Relaxed structures from a DFT study of the reaction SiHCl3* → SiCl3* + H* on Si-terminated NbSi2(10-12) precovered with 6.5 Br per nm²

They can include metastable forms and reference structures, such as a clean host or a free molecule. Learned potentials proposed many of the starting structures, and made any amorphous part.

A slab (Br10Nb27Si60), relaxed in rev-vdW-DF2 with the first 45 atoms held:
97
Lattice="14.3393 0 0 -4.658 10.7008 0 0 0 25" pbc="T T F"
Si 10.837 1.617 6
Si 6.56 2.243 6.037
Si -0.275 5.184 6
Si 9.787 5.81 6.037
Si 2.952 8.751 6
Si -1.325 9.377 6.037
Si 13.782 0.504 6.487
Si 2.67 4.071 6.487
Si 5.897 7.638 6.487
Nb 8.364 0.541 6.881
Si 4.105 1.081 6.863
Nb 11.592 4.108 6.881
Si 7.332 4.648 6.863
Nb 0.479 7.674 6.881
Si 10.559 8.215 6.863
Nb 0.284 2.986 7.313
Nb 3.511 6.553 7.313
Nb 6.738 10.12 7.313
Nb 1.702 0.082 7.744
Nb 4.929 3.648 7.744
Nb 8.156 7.215 7.744
Si 9.119 3.031 7.763
Si -1.993 6.598 7.763
Si 1.234 10.165 7.763
Si 12.238 1.901 8.138
Si 1.126 5.468 8.138
Si 4.353 9.035 8.138
Si 6.803 2.023 8.588
Si 2.526 2.649 8.626
Si 10.03 5.59 8.588
Si 5.753 6.216 8.626
Si -1.082 9.157 8.588
Si 8.981 9.783 8.626
Si 9.748 0.911 9.076
Si -1.364 4.478 9.076
Si 1.863 8.045 9.076
Nb 4.331 0.947 9.47
Si 0.071 1.487 9.451
Nb 7.558 4.514 9.47
Si 3.298 5.054 9.451
Nb 10.785 8.081 9.47
Si 6.525 8.621 9.451
Nb 10.589 3.393 9.901
Nb -0.523 6.96 9.901
Nb 2.704 10.526 9.901
Nb 12.008 0.492 10.273
Si 5.094 3.45 10.32
Nb 0.894 4.086 10.344
Si 8.31 7.001 10.332
Nb 4.128 7.625 10.309
Si -2.806 10.574 10.333
Si 8.218 2.297 10.699
Si 11.388 5.867 10.682
Si 0.334 9.405 10.696
Si 1.761 6.664 11.112
Si 2.612 2.384 11.233
Si 12.843 3.075 11.207
Si 6.008 6.024 11.227
Si 9.161 9.573 11.241
Si 4.959 10.202 11.151
Si 5.752 1.239 11.713
Si 8.927 4.892 11.753
Si -2.141 8.441 11.756
Nb 0.229 1.382 12.037
Si -0.818 5.419 12.024
Nb 6.744 8.524 12.002
Nb 3.613 4.997 12.066
Si 2.558 9.009 12.062
Si 10.402 1.849 12.191
Nb 3.408 0.13 12.383
Nb 6.53 3.775 12.436
Nb 9.811 7.369 12.4
Nb 7.985 0.809 12.798
Nb 11.158 4.381 12.836
Si 12.189 0.191 12.873
Si 4.41 7.624 12.907
Nb 0.168 7.907 12.862
Si 4.218 2.596 12.969
Si 1.27 4.932 13.002
Si -3.621 9.915 13.119
Si 7.497 6.338 13.292
Si -2.244 6.664 13.508
Si 8.785 3.148 13.552
Si 1.165 10.254 13.612
Si 12.503 2.368 13.819
Si 5.16 9.957 13.803
Si 2.357 6.942 13.94
Br 0.742 2.931 14.344
Br 4.968 4.662 14.469
Br 3.687 1.307 14.941
Br 9.819 8.714 14.903
Br 9.98 4.124 15.313
Br -1.025 7.493 15.325
Br 7.395 6.471 15.602
Br 12.418 1.6 16.002
Br 5.37 9.507 16.024
Br 2.61 6.584 16.172
